DFT results

## Zr3Ba4O10 [I4/mmm]
MACE-MPA-0 (machine-learned potential) results
volume: 16.3 Å³/atom

## Nb2Ta2CN [P3m1]
MS-PBEl results
volume: 13.7 Å³/atom